Calculated properties

bixbyite In2O3 (space group Ia-3), P_O, charge +2, spin 1/2, about C1 symmetry, nucleus: In with 5 O at 2.09 to 2.22 Å and 1 P at 2.64 Å, 2.64 Å from the atom with the most spin by r2SCAN on HSE06 geometries (remark: this charge is never the stable one) → NQCC of ¹¹⁵In 125 MHz, ∫(ρ↑ − ρ↓) dV over the atom's Voronoi cell 0.024 electrons